[PET-OMAD-S (machine-learned potential)] lithium strontium antimonide (Li₄SrSb₂) [R3̄m]: volume per atom = 22.4 Å3/atom
[PET-OMat-S (machine-learned potential)] SnSi3 [P-6m2], +0.5% uniaxial strain along [0001]: volume per atom = 24.0 Å3/atom